DFT results

Tersoff (force field) predicts that 87R-SiC (under biaxial strain of +2.4% in the (0001) plane, other dimensions fixed) has an energy relative to the unstrained cell of 21.40 meV/atom and a mean in-plane stress, positive in tension of 13.11 GPa.